Calculations on the band of the O-H stretch of weakly hydrogen-bonded OH bonded to Si (the lower in wavenumber of 2 such; 3 modes per cell) at the reacting site before the step O-SiMe3* + Al2Me6 → O-Al2Me5* + SiMe4 (earlier: SiMe3(NMe2) binds at O-H and loses NMe2 as HNMe2) on α-cristobalite SiO2(101) with 4.9 single silanols per nm² (1.6 nm² cell) with rev-vdW-DF2 yield an average length of the stretching bonds of 0.981 angstrom.

Calculations on the band of the Si-C stretch of CH3 bonded to Si (mixed with the rock of CH3 bonded to Si; 3 modes per cell) at the reacting site after the step N-H* + SiMe3(NMe2) → N-SiMe3* + HNMe2 on β-Si₃N₄(10-10) functionalized with NH₂ at 4.5/nm² and NH at 4.5/nm² (cell area 1.3 nm²) with rev-vdW-DF2 (remark: the product may have lower forms) yield an average length of the stretching bonds of 1.886 angstrom.

With PBEsol, we obtain for the band of the symmetric Hf-F stretch of F bonded to two Hf (one mode per cell) on amorphous HfO2 with 6.7 F per nm² (1.2 nm² cell) (remark: one small patch, and a learned potential made the glass) an average length of the stretching bonds of 2.112 angstrom.